{"compound": "orthorhombic MnCrGa", "space_group": "Fmm2", "method": "WC", "remark": "doubtful: it includes the strain energy of another functional's geometry", "mixing energy relative to Mn2Ga and Cr2Ga in the I4/mmm structure [meV/atom]": -26.02}